rearranged form of bare monoclinic HfO2(001), then modified (O replaced by 2 Cl: 2.8 per nm²), recoil ejection of HfCl2 from the surface, kick along the outward normal to the group HfCl2 as a whole with ligands that it shared with its neighbours, which has 3 Hf-O and 2 Cl-Hf bonds to the surface and whose Hf lies 2.27 Å below the highest atom, 1.06 nm² cell at 0 K, one trajectory after a recoil of 11.56 eV, the departing fragment being the kicked atoms with any ligands that hung on them, less any that have broken away by r2SCAN molecular dynamics (remark: may be off, as the trajectory didn't conserve energy well) -> vertical rise of the escaping fragment at 20.04 fs 0.58 angstrom, vertical rise of the escaping fragment at 38.04 fs 1.03 angstrom, vertical rise of the escaping fragment at 62.04 fs 1.52 angstrom, vertical rise of the escaping fragment at 92.04 fs 2.01 angstrom, vertical rise of the escaping fragment at 131.04 fs 2.51 angstrom, vertical rise of the escaping fragment at 182.04 fs 3.02 angstrom